Calculated properties

At the rev-vdW-DF2 level, adsorbed CH3C(CH3)O on Rh(111) shows a d_min(C–Rh), adsorbate C to surface Rh of 2.11 Å, a d_min(O–Rh), adsorbate O to surface Rh of 2.15 Å, a C-C bond length of the adsorbed species of 1.52 Å and a r(C–O) within the adsorbate of 1.40 Å.